Simulation summary

HSE12 run on MgZnNa4Si2Se8 in Amm2 (remark: doubtful: it includes the strain energy of another functional's geometry) finished: alloy formation enthalpy from the I-42m parent compounds MgNa2SiSe4 and ZnNa2SiSe4 = 1.367 meV/atom